Calculated properties

At the r2SCAN meta-GGA level, ferberite (FeWO4) (space group P2/c) (remark: doubtful) shows a density of states within about 0.4 eV of the Fermi level of 0.231 states/eV per atom.

According to BEEF-vdW, Te substituting for S (6-fold site) in Nb3S4 (space group P63/m) (1 in 16) has a density of states within about 0.4 eV of the Fermi level of 0.469 states/eV per atom.

At the optB88-vdW level, a neutral Pt vacancy (V_Pt) in LaPtCu4 (space group No. 216) (supercell size: 24 atoms) shows a density of states within about 0.4 eV of the Fermi level of 0.469 states/eV per atom.

According to HSE03, ZrTiTa2Si8 (space group No. 38) has a density of states within about 0.4 eV of the Fermi level of 0.362 states/eV per atom.